We ran r2SCAN with semicore states on an In atom (bonded to 6 O at 2.04 to 2.61 Å) in amorphous InGaZnO₄ (defect-free, quenched sample 5) (remark: such values missed their lab check, which had only other elements; a learned potential made the glass; the sign means little, as η is near 1) and found that its QCC C_Q for In-115 is -281 MHz.